First-principles data

compound & space group & method & result \\
\hline
tetragonal intermetallic YIn$_2$Sn & #123 & r2SCAN & mean atoms-in-molecules (AIM) charge on Y 1.51 e; mean atoms-in-molecules (AIM) charge on In -0.38 e; mean atoms-in-molecules (AIM) charge on Sn -0.76 e \\
rhombohedral cerium yttrium selenide (CeYSe$_2$) & #166 & r²SCAN+rVV10 & per-atom electron population of the occupied Ce(5d) states 2.1; per-atom electron population of the occupied Ce(4f) states 1.3; DOS-weighted average of E − E$_F$ over occupied Ce 4f states -0.51 eV; per-atom electron population of the occupied Y(4d) states 2.1; per-atom electron population of the occupied Se(4p) states 4.5; DOS-weighted average of E − E$_F$ over occupied Se 4p states -4.85 eV \\
orthorhombic lanthanum indium silicide (La$_4$In$_3$Si) & #25 & r2SCAN & volume per atom 31 Å³/atom \\
Ra2Cu2PuSe5 & C2/m & HSE06 & calculated energy gap 0.2 eV \\
orthorhombic intermetallic Sc$_5$Pd$_2$ & #66 & r2SCAN & Drude plasma energy ħΩ_p 2.20 eV; root-mean-square Fermi velocity 2.17 ×10⁵ m/s; product of resistivity and mean free path 23.8 ×10⁻¹⁶ Ω m²; minimum plasma energy ħω_p 1.85 eV; largest intraband plasma frequency 2.40 eV; product of resistivity and electron mean free path along the most favourable axis 20.1 ×10⁻¹⁶ Ω m² \\
tetragonal Sr$_2$Cs$_3$I$_2$Cl$_5$ & #139 & r²SCAN shifted to the HSE06 gap + SOC & ordinary refractive index at 589 nm 1.71; n$_c$(589 nm) 1.73 \\
rhombohedral intermetallic Ca$_2$YZn$_9$ & #166 & r2SCAN & DOS(E$_F$) 0.41 per eV per atom \\
SrTbAuTe3 & Cmcm & r²SCAN+rVV10 & m$_e$* along a 0.34 m₀; conduction-band effective mass along c 1.4 m₀; conduction-band effective mass along b 1.8 m₀ \\
tetragonal magnesium iron ruthenium phosphide (MgFeRuP$_2$) & #119 & r2SCAN & absorption cross section per unit volume of a small sphere in water from 400 to 700 nm 15 μm²/μm³; absorption cross section per unit volume of a small sphere in water from 700 to 1350 nm 6.3 μm²/μm³ \\
3R-tantalum disulfide & #160 & r²SCAN+rVV10 & ab-plane effective electron mass 1.4 m₀; conduction-band effective mass along c 7.2 m₀ \\
orthorhombic lithium thallium plutonium sulfide (LiTlPu$_2$S$_4$) & #63 & r2SCAN & volume per atom 25 Å³/atom \\
trigonal intermetallic Ca$_4$Cr$_7$Al$_{51}$ & #164 & r2SCAN & volume per atom 17 Å³/atom \\
trigonal cesium thallium hafnium chloride (CsTlHfCl$_6$) & #163 & r²SCAN+rVV10 & magnitude of C$_Q$(Cl) 11.9 MHz; highest NQR transition frequency for Cl 6.06 MHz \\
tetragonal copper magnesium fluoride (CuMg$_2$F$_6$) & #136 & r²SCAN+U & mean atoms-in-molecules (AIM) charge on Cu 1.48 e; mean atoms-in-molecules (AIM) charge on Mg 1.80 e; mean atoms-in-molecules (AIM) charge on F -0.85 e \\
triclinic C$_{12}$H$_{14}$N$_2$O$_3$S & #2 & r²SCAN + SOC & valence-band spin splitting 0.00 meV; α (VB spin splitting) 0.00 eV Å; conduction-band spin splitting Δ$_c$ 0.00 meV; spin-splitting coefficient α$_{CB}$ 0.00 eV Å \\
monoclinic plutonium hafnium fluoride (PuHfF$_7$) & #4 & r²SCAN+U & distance to the convex hull 43 meV per atom; crystal density 6.11 g/cm3 \\